Calculated properties

According to r²SCAN-D4//ωB97X-D3(BJ), Cl⁺ fragment ion production via e⁻ + SiFCl2 → SiFCl + Cl⁺ + 2e⁻ in the gas phase (remark: not checked against measurements) has a thermochemical reaction threshold ΔE(0 K) of 16.11 eV.
According to ωB97M-V//ωB97X-D3(BJ), the reaction ZrCl(OH)2(g) + e⁻ → ZrCl(OH)⁺(g) + OH(g) + 2e⁻ (remark: not checked against measurements) has a thermochemical reaction threshold ΔE(0 K) of 12.35 eV.
According to CCSD(T)//ωB97X-D3(BJ), gas-phase negative ion formation via e⁻ + RuO2I2 → RuO2I⁻ + I (remark: not checked against measurements; some of this molecule's thresholds have a large triples correction) has a thermochemical reaction threshold ΔE(0 K) of -1.83 eV.
According to B2GP-PLYP-D3(BJ)//ωB97X-D3(BJ), the gas-phase dissociative ionization e⁻ + AlMe2(iPr) → AlMe(iPr) + CH3⁺ + 2 e⁻ (remark: not checked against measurements) has a thermochemical reaction threshold ΔE(0 K) of 13.21 eV.